Computed values

According to HSE, MgPt2Al [P4/mmm] has a density of electronic states g(E) within roughly 0.2 eV on either side of the Fermi level of 0.214 states/eV per atom and a mean magnitude of the group velocity on the Fermi surface of 9.537 10⁵ m/s. At the LAK level, the rhodium zinc antimonide Rh3Zn2Sb [No. 164] (uniaxial [11-20] strain of -2.4%, laterally clamped) shows a density of electronic states g(E) within roughly 0.2 eV on either side of the Fermi level of 0.455 states/eV per atom.